DFT results

Au2Te2Se, 2D form / PBE / E_vac − EF 4.23 eV
ordered Hf0.5Zr0.5Se2, 2D form, at the lattice parameters of HfZrS4 / WC / E_vac − EF 5.25 eV
MoSSe, 2D form / r²SCAN+rVV10 / E_vac − EF 4.91 eV
ordered TaSe1.5S0.5, 2D form / PBE (remark: doubtful) / E_vac − EF 5.54 eV
ZrTiTe4, sheet, +1.2% biaxial strain in its plane / PBEsol / E_vac − EF 4.94 eV
ordered W0.5Mo0.5TeS, 2D form / PBE+SOC / E_vac − EF 4.82 eV
Hf2VSe6, sheet, +1.2% biaxial strain in its plane / WC (remark: doubtful) / E_vac − EF 5.48 eV
TiPtSe2Te2, 2D form / LDA (remark: doubtful) / E_vac − EF 4.51 eV
GeSb2S4, 2D form, at the lattice parameters of GeSb2Se4 / PBEsol (remark: doubtful) / E_vac − EF 6.41 eV
CuCl2, sheet, +1% biaxial strain in its plane / r²SCAN (remark: doubtful) / E_vac − EF 6.75 eV
Nb4SiSe4, sheet, on the lattice of Nb4SiTe4 / LAK / E_vac − EF 5.38 eV
NbS2, 2D form / PBEsol / E_vac − EF 5.35 eV
NbSe2, 2D form, -0.75% in-plane biaxial strain / r²SCAN / E_vac − EF 5.69 eV
YCl, sheet, +2.4% biaxial strain in its plane / PBEsol+SOC / E_vac − EF 4.58 eV
SbTe2, 2D form, at the lattice parameters of CoTe2 / PBEsol / E_vac − EF 4.06 eV
SnTiS2Se2, 2D form / PBEsol (remark: doubtful) / E_vac − EF 6.02 eV
TaTeSe, 2D form, at the lattice parameters of MoTeSe / r²SCAN+rVV10 / E_vac − EF 4.99 eV
CdO, 2D form / PBE / E_vac − EF 4.70 eV
Fe2SbPSe6, 2D form / PBE (remark: doubtful) / E_vac − EF 4.43 eV
PdTaNbSe6, sheet, on the lattice of PdTaNbS6 / PBE / E_vac − EF 5.01 eV
SnSeTe, 2D form / LDA (remark: doubtful) / E_vac − EF 5.17 eV
TiVTe4, 2D form / PBE / E_vac − EF 4.67 eV
MoReTe4, 2D form, +1.6% uniaxial strain along the shortest lattice vector / LDA / E_vac − EF 4.65 eV
TiSnSe2Te2, sheet / rev-vdW-DF2 (remark: doubtful) / E_vac − EF 5.16 eV
GeSb2Te4, 2D form, +2% in-plane biaxial strain / PBEsol+SOC (remark: doubtful) / E_vac − EF 4.65 eV
ordered Zr0.5Ti0.5SSe, 2D form, uniaxial strain of +1% in the sheet plane, transverse to the shortest primitive vector / PBEsol / E_vac − EF 5.50 eV
WPt2Te6, 2D form / HSEsol / E_vac − EF 4.17 eV
TaNbS2Se2, sheet, -0.8% biaxial strain in its plane / AM05 / E_vac − EF 4.91 eV
GeIn2Te4, sheet, -0.75% biaxial strain in its plane / LDA / E_vac − EF 5.36 eV
WS2, sheet / PBE (remark: doubtful) / E_vac − EF 5.60 eV
ordered SnS1.5Te0.5, 2D form, at the lattice parameters of W2S3Te / HSE06 (remark: doubtful: this k-mesh is coarse for a metal) / E_vac − EF 4.45 eV
TaMoSe4, 2D form, -2.4% in-plane biaxial strain / PBE+rVV10L / E_vac − EF 5.40 eV